DFT results

Q: What does RPBE//rev-vdW-DF2 give for the reaction CH2CCH(CH2)O* → CH2CH(O)CCH* + H* on Ir(100) (remark: not checked against measurements)?
A: The reaction energy (each species adsorbed separately) is -0.18 eV.